First-principles data

## Ruddlesden-Popper Sr2SnO4 (I4/mmm), interstitial O, in the growth that favours it most
r2SCAN with HSE06 band edges results
energy of formation for net charge +1 with the electron chemical potential at the VBM: 0.78 eV
energy of formation for net charge 0 with the electron chemical potential at the VBM: 1.65 eV
energy of formation for net charge -1 with the electron chemical potential at the VBM: 4.39 eV
energy of formation for net charge -2 with the electron chemical potential at the VBM: 6.71 eV